First-principles data

| Crystal | Symmetry | Case | Theory | Shortest I–I distance [Å] | Smallest separation between any iodine atom and its nearest ruthenium neighbour [Å] | Shortest Ru–Ru distance [Å] |
|---|---|---|---|---|---|---|
| Ru | P63/mmc | randomly placed I atoms on Ru sites, 6.2 per 100 lattice sites | PBEsol | 3.06 | 2.54 | 2.53 |